DFT results

Within DFT-r2SCAN, Ir4ZnAl3 in Pmmm is found to have a bulk modulus K of 247 GPa.
thulium aluminum oxide (Tm₃AlO₆) in P2₁/c was studied in DFT-HSE06 (remark: 4f levels left out), where its calculated E_gap equals 6.92 eV.
Within DFT-r2SCAN, cobalt monoaluminide in Imma is found to have a volume of 12.1 Å^3/atom.
The neutral nickel vacancy in intermetallic Lu₅Co₆Ni₅ in R3̄m (Ni-rich regime) was studied in DFT-r2SCAN, where its formation energy equals 2.23 eV.
rubidium scandium oxide (RbSc₃O₅) in Cmcm was studied in DFT-r2SCAN, where its calculated minimum direct band gap equals 4.28 eV.
Within r2SCANh, strontium palladium tin oxide (Sr₁₆PdSn₇O₃₂) in P2/m is found to have a volume of 14.6 Å^3/atom.
copper oxide (Cu₃O₄) in P4/mnc was studied in r2SCAN+U, where its calculated E_gap equals 0.86 eV.
Within r2SCAN+rVV10, In3SbTe2 in P3m1 is found to have a volume of 35.5 Å^3/atom.
La2SiO4Te in Pbcm was studied in DFT-HSE06, where its calculated E_gap equals 3.13 eV.
V₈C₃O in P2 was studied in DFT-r2SCAN, where its E_form equals -0.80 eV atom⁻¹.
Within RPBE, CoGeAs2 in Cmce (remark: on (100)) is found to have a zero-charge potential calculated with the RPBE functional of -0.14 V and an areal double-layer capacitance C_dl from DFT-RPBE of 12.7 μF/cm².
Within DFT-r2SCAN, SrLa₂GaHf₅Se₃S₁₀ in C2/m is found to have an E_form of -1.88 eV atom⁻¹.
BaPd5Si in P4/mmm was studied in DFT-r2SCAN, where its rigidity modulus equals 34 GPa and its E-modulus equals 91 GPa.
Within DFT-HSE06, Ac₇ZnGa₃ThN₁₂ in P1̄ is found to have a calculated SOC-corrected band gap of 2.66 eV.
sodium niobium nitride (NaNbN₂) in P2₁/c was studied in DFT-r2SCAN, where its E_form equals -1.00 eV atom⁻¹.
The (210) surface of Ba4HfBi4 in P-43n was studied in r2SCAN+rVV10 (remark: may be polar), where its surface formation energy equals 0.66 J/m².